First-principles data

Within MACE-MPA-0 (machine-learned potential), Cd₃Pb (R-3m, #166) is found to have a formation energy of 0.04 eV per atom.

Within DFT-r2SCAN, WSeTe (P3m1, #156) (remark: doubtful: it includes the strain energy of another functional's geometry) is found to have a formation energy of -0.29 eV per atom.

Li₂ZnSnS₄ (Pmn2₁, #31) was studied in SCAN (remark: doubtful: it includes the strain energy of another functional's geometry), where its formation energy equals -1.04 eV per atom.

Ir₂Cu (P4/mmm, #123) was studied in DFT (LDA) (remark: doubtful: it includes the strain energy of another functional's geometry), where its formation energy equals 0.91 eV per atom.